First-principles data

ordered W₀.₅Mo₀.₅S₂, 2D form; DFT (PBE); EA: 4.10 eV
orthorhombic HfTaTi₆Si₈ (hafnium tantalum titanium silicide) (Pmm2, no. 25); SevenNet-l3i5 (machine-learned potential); volume: 15.3 Å³/atom
trigonal Pt₃S₄Se₂ (P-3m1, no. 164); rVV10; volume: 20.1 Å³/atom
trigonal ordered Cd₀.₅Mg₀.₅S₀.₅Se₀.₅ (P3m1, no. 156); PET-MAD-S 1.6 (machine-learned potential); volume: 25.7 Å³/atom
monoclinic Ta₂NbVO₁₀ (tantalum niobium vanadium oxide) (Pm, no. 6); GLLB-SC (remark: doubtful); effective mass of electrons: 2.68 m_e
rhombohedral Sn₃HfO₈ (tin hafnium oxide) (R-3, no. 148); DFT (PBEsol) (remark: doubtful: it includes the strain energy of another functional's geometry); E_f: -2.08 eV/atom
orthorhombic La₂LuAl₃O₉ (lanthanum lutetium aluminum oxide) (Cmmm, no. 65), at 1.5 GPa; r2SCAN meta-GGA; directional harmonic mean hole mass ⟨1/mh*⟩⁻¹: 0.878 m_e
gamma-CuI (F-43m, no. 216), +2% biaxial strain in the (111) plane; GFN1-xTB (tight binding); effective mass of electrons: 0.17 m_e; vs measured: unstrained CuI (F-43m): electron mass = 0.33 m_e